{"compound": "tetragonal F6 Fe1 Mg2", "space_group": "P4_2/mnm", "method": "r2SCAN+U, quasi-harmonic to first order", "average linear thermal expansion coefficient at 300 K (r2SCAN+U) [ppm/°C]": 8.7, "r2SCAN+U mean CLTE, 300 K to 1000 K [ppm/°C]": 10.7, "average Grüneisen parameter at 300 K (r2SCAN+U)": 0.89, "(∂p/∂T)_V (300 K, r2SCAN+U) [MPa/K]": 2.69}
{"compound": "rhombohedral F6 Mg1 Mn1", "space_group": "R-3", "method": "r2SCAN+U, quasi-harmonic to first order", "average linear thermal expansion coefficient at 300 K (r2SCAN+U) [ppm/°C]": 24.1, "average Grüneisen parameter at 300 K (r2SCAN+U)": 0.68, "(∂p/∂T)_V (300 K, r2SCAN+U) [MPa/K]": 1.86, "axial thermal expansivity α_a at 300 K using r2SCAN with a Hubbard U correction [ppm/°C]": 34.8, "coefficient of linear thermal expansion in the b direction at 300 K calculated with r2SCAN+U [ppm/°C]": 34.8, "coefficient of linear thermal expansion (CLTE) in the c direction at 300 K from r2SCAN with a Hubbard U correction [ppm/°C]": 2.8}
{"compound": "Mg2MoO4", "space_group": "Pbca", "method": "r2SCAN+U, quasi-harmonic to first order", "average linear thermal expansion coefficient at 300 K (r2SCAN+U) [ppm/°C]": 5.5, "r2SCAN+U mean CLTE, 300 K to 1000 K [ppm/°C]": 7.2, "average Grüneisen parameter at 300 K (r2SCAN+U)": 0.95, "(∂p/∂T)_V (300 K, r2SCAN+U) [MPa/K]": 2.70}
{"compound": "monoclinic Gd2 Mo3 O12", "space_group": "C2/c", "method": "r2SCAN+U+rVV10, quasi-harmonic to first order", "average linear thermal expansion coefficient at 300 K (r2SCAN+U) [ppm/°C]": 6.8, "r2SCAN+U mean CLTE, 300 K to 1000 K [ppm/°C]": 7.8, "average Grüneisen parameter at 300 K (r2SCAN+U)": 0.70, "(∂p/∂T)_V (300 K, r2SCAN+U) [MPa/K]": 1.58}